{"compound": "single Ir atom adsorbed at the B step edge (triangular microfacet) of Zr(0001)", "method": "transition-state theory on r2SCAN+rVV10 with PBEsol's prefactor", "remark": "this method missed its lab check on barriers; the slab's magnetism may be an artefact; the prefactor is assumed, and may be tenfold off", "step-down rate per path via exchange with a step-edge atom at 25 °C [s⁻¹]": 1.5e+07, "step-down rate per path via exchange with a step-edge atom at 100 °C [s⁻¹]": 1.7e+08, "step-down rate per path via exchange with a step-edge atom at 250 °C [s⁻¹]": 2.8e+09, "step-down rate per path via exchange with a step-edge atom at 400 °C [s⁻¹]": 1.3e+10}
{"compound": "single Mg atom adsorbed at the B step edge (triangular microfacet) of Ag(111)", "method": "transition-state theory on r2SCAN+rVV10", "remark": "this method missed its lab check on barriers; the prefactor is assumed, and may be tenfold off", "step-down rate per path via exchange with a step-edge atom at 25 °C [s⁻¹]": 2e+10, "step-down rate per path via exchange with a step-edge atom at 100 °C [s⁻¹]": 5.1e+10}
{"compound": "a single Bi adatom at a B step (with a triangular microfacet) of Hf(0001)", "method": "transition-state theory on RPBE with PBEsol's prefactor", "remark": "the same calculation in r2SCAN+rVV10 missed its lab check on barriers; the program warned about an electronic state; the prefactor is assumed, and may be tenfold off", "step-down rate per path via exchange with a step-edge atom at 25 °C [s⁻¹]": 6.9e+07, "step-down rate per path via exchange with a step-edge atom at 100 °C [s⁻¹]": 4.8e+08, "step-down rate per path via exchange with a step-edge atom at 250 °C [s⁻¹]": 4.3e+09, "step-down rate per path via exchange with a step-edge atom at 400 °C [s⁻¹]": 1.5e+10}
{"compound": "Hf adatom at a close-packed Ir(100) step", "method": "transition-state theory on RPBE with r2SCAN+rVV10's prefactor", "remark": "the same calculation in r2SCAN+rVV10 missed its lab check on barriers; the prefactor is assumed, and may be tenfold off", "step-down rate per path via exchange with a step-edge atom at 25 °C [s⁻¹]": 2.4e-12, "step-down rate per path via exchange with a step-edge atom at 100 °C [s⁻¹]": 1.5e-07, "step-down rate per path via exchange with a step-edge atom at 250 °C [s⁻¹]": 0.047, "step-down rate per path via exchange with a step-edge atom at 400 °C [s⁻¹]": 52}
{"compound": "a single Sn adatom at a B step (with a triangular microfacet) of Rh(111)", "method": "transition-state theory on RPBE with PBEsol's prefactor", "remark": "the same calculation in r2SCAN+rVV10 missed its lab check on barriers; the prefactor is assumed, and may be tenfold off", "step-down rate per path via exchange with a step-edge atom at 25 °C [s⁻¹]": 590, "step-down rate per path via exchange with a step-edge atom at 100 °C [s⁻¹]": 46000, "step-down rate per path via exchange with a step-edge atom at 250 °C [s⁻¹]": 6.6e+06, "step-down rate per path via exchange with a step-edge atom at 400 °C [s⁻¹]": 1e+08}
{"compound": "a single Sn adatom at a close-packed step of Au(100)", "method": "transition-state theory on r2SCAN+rVV10", "remark": "this method missed its lab check on barriers; the prefactor is assumed, and may be tenfold off", "step-down rate per path via exchange with a step-edge atom at 25 °C [s⁻¹]": 26, "step-down rate per path via exchange with a step-edge atom at 100 °C [s⁻¹]": 4100, "step-down rate per path via exchange with a step-edge atom at 250 °C [s⁻¹]": 1.3e+06, "step-down rate per path via exchange with a step-edge atom at 400 °C [s⁻¹]": 3.1e+07}
{"compound": "single Bi atom adsorbed at the B step edge (triangular microfacet) of Cu(111)", "method": "transition-state theory on PBEsol with r2SCAN+rVV10's prefactor", "remark": "the same calculation in r2SCAN+rVV10 missed its lab check on barriers; the prefactor is assumed, and may be tenfold off; only a scale, as the barrier is under 3 kT", "step-down rate per path via exchange with a step-edge atom at 25 °C [s⁻¹]": 1.2e+11, "step-down rate per path via exchange with a step-edge atom at 100 °C [s⁻¹]": 1.9e+11, "step-down rate per path via exchange with a step-edge atom at 250 °C [s⁻¹]": 3e+11, "step-down rate per path via exchange with a step-edge atom at 400 °C [s⁻¹]": 4e+11}
{"compound": "single In adatom at an A step (with a square microfacet) of Ni(111)", "method": "transition-state theory on r2SCAN+rVV10 with RPBE's prefactor", "remark": "this method missed its lab check on barriers; the prefactor is assumed, and may be tenfold off", "step-down rate per path via exchange with a step-edge atom at 25 °C [s⁻¹]": 1.0, "step-down rate per path via exchange with a step-edge atom at 100 °C [s⁻¹]": 250, "step-down rate per path via exchange with a step-edge atom at 250 °C [s⁻¹]": 130000, "step-down rate per path via exchange with a step-edge atom at 400 °C [s⁻¹]": 4.2e+06}